First-principles data

crystal & symmetry & system & method & remark & result & observed \\
\hline
PtCu2 & P-3m1 & (11-20) surface, 5.4 Å film & DFT-PBE & - & γ$_{surf}$ 1.7 J m⁻² & - \\
Nb$_{3}$S$_{4}$Se$_{4}$W & #8 & - & PBE+D3(BJ) & - & E$_{form}$ -0.9 eV atom⁻¹ & - \\
CN$_{3}$Zr$_{4}$ & #221 & neutral C on the N site (CN), 32 atoms per supercell, pure elements as reference & DFT-PBEsol & doubtful & defect formation enthalpy ΔH$_{f}$ 2.0 eV & - \\
Si$_{3}$Ta$_{2}$Ti$_{3}$ & #40 & Al substituting for Si (AlSi) (site 3 of 3), sublattice concentration 1/12 & DFT-r2SCAN & - & a 5.165 Å; b 7.531 Å; c-axis length 12.95 Å; average distance from the impurity site to the 11 nearest atoms 2.760 Å; relative change in volume per atom 0.650 % & - \\
alpha-titanium & - & (0001) surface, 9.3 Å thick film & RPBE & - & E$_{vac}$ − E$_{F}$ 4.3 eV & work function = 4.45 eV (hcp, (0001) face) \\
GdPd$_{3}$ & #221 & (111) surface, 4.7 Å thick film & DFT-PBEsol & - & E$_{vac}$ − E$_{F}$ 3.9 eV & - \\
ZrNCl (zirconium nitride chloride) & #166 & - & rev-vdW-DF2 & - & hole effective mass (harmonic mean over directions) 0.932 mₑ & - \\
ordered In$_{0.5}$Ga$_{0.5}$S$_{0.5}$Se$_{0.5}$ & #160 & two-dimensional crystal, 1-layer slab & DFT (LDA) & - & ionization energy 5.9 eV & - \\